Simulation summary

hybrid DFT (HSE06) predicts that a neutral gallium antisite on the chromium site in tetragonal Cr4NiGaS8 (I-4m2, tetragonal) (28-site supercell) (remark: doubtful) has a total spin magnetic moment of the cell of 19 μ_B and a largest local spin magnetic moment μ_spin of 3.085 μ_B.

AM05 predicts that Ga substituting for V in zircon-type LuVO4 (I41/amd) (1 in 6) has a total spin magnetic moment of the cell of 2 μ_B and a largest local spin magnetic moment μ_spin of 0.378 μ_B.

GAM gives monoclinic Y7AuO12 (C2/c, monoclinic) (far configuration) a total spin magnetic moment of the cell of 4 μ_B and a largest local spin magnetic moment μ_spin of 0.778 μ_B.

mTASK predicts that a neutral hydrogen-site vacancy in hexagonal LiF2H (P6_3/mmc, hexagonal) (32-site supercell) has a total spin magnetic moment of the cell of 1 μ_B and a largest local spin magnetic moment μ_spin of 0.470 μ_B.

DFT (LDA) gives a neutral O interstitial in K2H2FeOF5 (C2/c) (44-atom cell) a total spin magnetic moment of the cell of 20 μ_B and a largest local spin magnetic moment μ_spin of 4.258 μ_B.

DFT-PBEsol predicts that a neutral calcium-site vacancy in beta-CaB2H8 (P4_2/m, tetragonal) (44-site supercell) has a total spin magnetic moment of the cell of 2 μ_B and a largest local spin magnetic moment μ_spin of 0.072 μ_B.

r²SCAN+D3(BJ) predicts that a substitutional nitrogen impurity at the oxygen site (site 3 of 3) in monoclinic BeV2O6 (C2, monoclinic) (doped with 2.78% nitrogen) has a total spin magnetic moment of the cell of 1 μ_B and a largest local spin magnetic moment μ_spin of 0.674 μ_B.

DFT (r2SCAN) gives a substitutional tantalum impurity at the titanium site in lithium niobate-type MgTiO3 (site fraction 1/8) a total spin magnetic moment of the cell of 0.999 μ_B and a largest local spin magnetic moment μ_spin of 0.181 μ_B.